An O atom (bonded to 1 In, 1 Ga and 2 Zn; 3.29 Å from the defect) at an O vacancy holding two H (charge +2; as one H on metal and a hydroxyl; the missing O was bonded to 2 Ga and 1 Zn; nearest metals Ga at 1.8 Å, Ga at 1.9 Å, Zn at 2.5 Å, Zn at 3.9 Å and Ga at 3.9 Å) in amorphous InGaZnO4 was studied in HSE06 on r2SCAN geometries (remark: such values missed their lab check; a learned potential made the glass), where its C_Q (e²qQ/h) of ¹⁷O equals 3.94 MHz.